Formula & Space group & Case & Method & Remark & Mean density of states in a window of roughly ±0.4 eV centred on EF [states/eV per atom] \\
\hline
Nb₃VRu₄ & P4/mmm & neutral vacancy on the vanadium sublattice (v_{V}), 32-atom supercell & HSEsol & - & 0.638 \\
Sc3Pd12Sb & P4/mmm & neutral Pd-on-Sc antisite (site 2 of 2), 32-atom cell & SG4 & - & 0.702 \\
Ru₂Ni & Cmcm & substitutional Co impurity at the Ni site (CoNi), sublattice concentration 1/12 & DFT (PBEsol) & - & 1.081 \\
ZrTaC₂ & P3m1 & - & HSE06 hybrid DFT & - & 0.206 \\
rock-salt InSe & - & substitutional Sc impurity at the In site (ScIn), 6.25% Sc doping & TASK & doubtful: the k-mesh, or the interpolation on it, may be too coarse & 0.374 \\
Ca₃Hf₂TaN₆ & C2/m & - & SOGGA & - & 0.153 \\
Ti₈Al₂C₃NO₂ & Cm & - & HSE06 hybrid DFT & - & 0.215 \\
Nb₃Cr & Fm3̄m & - & r2SCAN meta-GGA & - & 1.182 \\